Calculated properties

the transition state of the gas-phase silylation Hf(N(CH3)2)4 + Si2H6 → Hf(N(CH3)2)3(SiH3) + SiH3N(CH3)2, singlet path
functional: ωB97X-D3(BJ)
breaking Hf–N bond length: 2.31 Å
MBO(Hf–N) for the breaking bond: 0.41
breaking Si–Si bond length: 2.58 Å
Si-Si Mayer bond order (breaking bond): 0.61
incipient Hf–Si bond distance: 2.91 Å
Mayer bond order of the forming Hf-Si bond: 0.41

gas-phase reaction Hf(N(CH3)2)3Cp + Si(NH2)4 → Hf(N(CH3)2)2(NH2)Cp + Si(NH2)3(N(CH3)2), second reactant: a molecular model of an amino group; surface modeled: silicon nitride
functional: ωB97X-D3(BJ)
bond length r(Hf–N) (reactant 1, reacting bond): 2.05 Å
MBO(Hf–N) for the reacting bond in the first reactant: 1.04
atomic charge of Hf in the first reactant from Hirshfeld population analysis: 0.63 e
Si–N bond length (reacting bond, second reactant): 1.72 Å
Mayer bond index for the Si-N bond that reacts in the second reactant: 1.18
Hirshfeld atomic charge q(Si) in the second reactant: 0.46 e

first intermediate in the aqueous cleavage of the Hf-N bond of Hf(OH)3-NHHf(OH)3 (a cluster model of the oxidised surface of a nitride of Hf) by HF2⁻, 3 further explicit waters, etchant at 1 mol/L, a path on which the metal first binds the new group; at this point: with the bond whole and a new group other than water on the metal
functional: B3LYP-D4/C-PCM
Hf–N_LG distance (LG: leaving group): 2.268 Å
Hf-F bond length (entering group): 2.031 Å
angle between the newly formed bond and the leaving-group bond: 168 deg